DFT results

According to LDA, monoclinic Ca2Pt2Ga (C2/c) has a B0 of 91 GPa.
At the r2SCAN level, cubic Hf8C7 (Fm-3m) shows a B0 of 225 GPa.